Computed values

At the r2SCAN molecular dynamics level, the recoil ejection of AlCl2 from the surface of initially clean Al(111) with 10.9 Cl atoms added per nm² (kick along the outward normal to the group AlCl2 as a whole, which has 2 Al-Cl bonds to the surface and whose Al lies 1.96 Å below the highest atom, 0.83 nm² cell at 0 K, one trajectory after a recoil of 3.154 eV, the departing fragment being the kicked atoms with any ligands that hung on them, less any that have broken away) shows a peak restoring force F_max on the ejecting fragment of 2.63 eV/Å and an upward displacement of the departing fragment at the peak retarding force of 0.96 Å. According to ωB97X-D3(BJ), the reactant complex of the gas-phase protolysis Ti(NH2)2F2 + NH3 → Ti(NH2)3F + HF (singlet) has an entropy difference ΔS vs. free reactants (298 K, 1 bar) of -151.3 J/(mol K) and a net Hirshfeld charge on the first reactant moiety of -0.29 e. At the HSE06 ΔSCF on r2SCAN+rVV10 geometries level, a Ga atom (in C2H6GaO3; bonded to O and C, and to 2 O of the surface) of the adsorbed product of the step O-GaMe2* + O3 → O-GaMe(OOOMe)* (earlier: GaMe3 binds at O-H and loses Me as CH4) on hydroxylated β-Ga2O3(010) surface with 5.8 terminal and 5.8 bridging OH groups per nm² (coverage 0.73 per nm²) (remark: its lab check passed, but had no case like this; the product may have lower forms) shows a ΔBE(Ga 2p3/2) vs. the substrate peak of 0.44 eV. According to ωB97M-V/SMD//B3LYP-D4, HF-mediated scission, with H3O⁺ present, of the Ge-Ge σ bond in GeH(GeH3)(OH)-GeH3 in water (cluster model of germanium) (3 further explicit waters, etchant at 1 mol/L, its parts already together, associative path) (remark: this method missed its lab check; in ωB97M-V/SMD it lies below a neighboring minimum, so is no barrier from that side) has a G(TS3, H transfer) − G(isolated reactants) at 25 °C of 137.4 kJ mol⁻¹. According to r2SCAN meta-GGA, Na_i at the mixed-type threading dislocation (b = a+c) in hexagonal gallium nitride (space group P6_3mc) (Burgers vector 1/3⟨11-23⟩, line along [0001], glide plane (1-100), lowest core structure found, one defect per 10.4 Å of line) has a distance between Na and its closest neighboring atom at the core, charge +1 of 2.16 Å, a Löwdin charge on Na at the dislocation core in charge state +1 of 0.84 e, a distance r from the core center, most stable site, charge state +1 of 2.4 Å and an excess Voronoi volume of its most stable site in the clean dislocation core, for charge state +1 of 8.1 %. According to r2SCAN ΔSCF on r2SCAN+rVV10 geometries, a Zr atom (in C11H24N3Zr; bonded to 3 N and 5 C, and to O of the surface) of reacted ZrCp(NMe2)3 (turned into C11H24N3Zr (with H from the slab, on O)) on (0001)-oriented β-Si3N4 with surface concentrations of 6.0 × 10¹⁴ OH/cm² and 6.0 × 10¹⁴ NH/cm² (coverage 0.67 per nm²) (remark: not checked against measurements; the surface is metastable, as it has a lower form; other products may be lower; less sure for a transition metal in a compound) has a shift in Zr 3d5/2 binding energy from Zr bonded to 3 N and 5 C in gas-phase ZrCp(NMe2)3 of 0.62 eV, an initial-state part of the Zr 3d5/2 shift (relative to Zr bonded to 3 N and 5 C in gaseous ZrCp(NMe2)3) of 1.41 eV and a final-state (screening) part of the Zr 3d5/2 shift (relative to Zr bonded to 3 N and 5 C in gaseous ZrCp(NMe2)3) of -0.79 eV. At the r2SCAN meta-GGA level, interstitial N in a stack of amorphous Al2O3 between Mo(110) electrodes with 6.2 more O per nm² (6.8 Å from the electrode's outer plane at interface 1, in the amorphous Al2O3, 8.9×10¹³ per cm²) (remark: one site in one model) shows a shortest bond length of the N atom, to Al of 1.790 Å. At the rev-vdW-DF2 level, the band of the O-H stretch of hydrogen-bonded OH bonded to Si (the highest in wavenumber of 3 such; one mode per cell) at the reacting site after the step O-H* + Si(nPr)(OMe)3 → O-Si(OMe)3* + C3H8 on Q³ α-cristobalite SiO2(101) surface (4.9 SiOH nm⁻²) (1.6 nm² cell) (remark: the product may have lower forms) shows an average length of the bonds undergoing the stretching vibration of 0.985 Å.